the reaction MoOF4* → MoF4* + O* on Mo(110) precovered with 8.0 O per nm², 1.12 nm² cell / harmonic transition-state theory on r2SCAN+rVV10//rev-vdW-DF2 (remark: the same calculation in rev-vdW-DF2 missed its lab check on clean surfaces' barriers; the layer rearranges into a higher form than its reference, and a lower one may exist) / base-10 logarithm of the forward reaction rate constant in s⁻¹ at 200 °C 12.3 / base-10 logarithm of the forward reaction rate constant in s⁻¹ at 300 °C 12.3 / base-10 logarithm of the forward reaction rate constant in s⁻¹ at 400 °C 12.4 / log₁₀(k_−1/s⁻¹), reverse step, per site with θ = 1 for each reacting adsorbate, T = 300 °C 5.8 / log10 of the reactive sticking probability at 300 °C, assuming no blocking by the layer 0.0
polar orthorhombic (Pca21) HfO2 with Al on 3.12% of the cation sites, Sc on 3.12% of the cation sites and compensating vacancies on 1.56% of the O sites, stress-free, one quasi-random Hf30AlScO63 cell, uniform polarization reversal with the polar and spacer layers swapping roles / PBEsol (remark: not checked against measurements; another path to the same state is lower) / ΔEsw (switching barrier) 84.8 meV per formula unit
initially unpassivated, dimerized germanium (100) in the buckled p(2×2) structure, after adsorbing 12.5 chlorine atoms per nm², reaction Cl(g) → Cl(surface), 1.28 nm² cell / HSE06//r2SCAN+rVV10 (remark: r2SCAN+rVV10 missed its lab check on metals; a rebuilt layer, which a real surface needn't reach) / mean ΔE_rxn from zero up to this coverage -2.88 eV
SiO2(101) (α-cristobalite, single SiOH: 4.9 nm⁻²), O atom (in C4H13N2OSn; bonded to H and Sn; accepting an H bond from O, donating an H bond to O) of the adsorbed product of the step O-Sn(NMe2)3* + H2O → O-Sn(NMe2)2(OH)* + HNMe2 (earlier: Sn(NMe2)4 binds at O-H and loses NMe2 as HNMe2), coverage 0.61 per nm² / r2SCAN ΔSCF on r2SCAN+rVV10 geometries (remark: its lab check passed, but had no case like this; the product may have lower forms) / oxygen 1s ionisation energy referred to the adsorbate-free surface's vacuum level after calibration against a single measured line 537.74 eV / ΔEB(O 1s) relative to the substrate line -0.23 eV / O 1s BE shift from the substrate line (initial-state part only) 0.16 eV / screening component of the substrate-referenced oxygen 1s binding-energy shift -0.39 eV